Calculated properties

decomposition of adsorbed Rh(CH2CHCH2)(CO)2 to adsorbed Rh(CH2CHCH2)(CO) and adsorbed CO on Rh(211) with 7.5 preadsorbed O atoms per nm², simulation cell of 1.07 nm² in the surface plane by rev-vdW-DF2 (remark: this method missed its lab check on clean surfaces' barriers; the layer rearranges into a higher form than its reference, and a lower one may exist; it binds differently on the clean surface) → ETS(covered) − ETS(clean), both relative to the gas phase 2.07 eV